Calculated properties

## Al2Si4O10(O2) [P-1]
r²SCAN+rVV10 results
elastic tensor component C11: 210 GPa
elastic tensor component C12: 68.1 GPa
elastic tensor component C13: 1.7 GPa
elastic tensor component C22: 208 GPa
elastic tensor component C23: 4.3 GPa
elastic tensor component C33: 61.4 GPa

## triclinic C₇H₆O₄ [P-1]
r²SCAN+rVV10 shifted to the HSE06 gap results
RI at 589 nm (26° from the c axis): 1.51
589 nm refractive index along an indicatrix axis inclined at 11° to a: 2.02
RI at 589 nm (vibration direction 28° from b): 2.04